DFT results

## o-HfO2 (space group No. 29), nitrogen–silicon complex (NO–SiHf), charge -1, at a 4-fold site of O, C1 symmetry
r²SCAN results
remark: the structure may be metastable in r2SCAN
mean separation of the defect's silicon atom from 3 neighbouring oxygen atoms: 1.686 Å
nitrogen–silicon bond distance in the defect center: 1.760 Å
total spin moment m_spin: 0 μ_B